the gas-phase dissociative electron attachment e⁻ + MoBr(CO)3 → Mo(CO)3⁻ + Br / PBE0-D3(BJ)//ωB97X-D3(BJ) (remark: not checked against measurements) / thermochemical threshold energy at 0 K: 1.77 eV
the gas-phase ion-pair formation e⁻ + HfCl3(NSi2H6) → HfCl3⁻ + NSi2H6⁺ (rearranged) + e⁻ / PBE0-D3(BJ)//ωB97X-D3(BJ) (remark: not checked against measurements) / thermochemical threshold energy at 0 K: 9.57 eV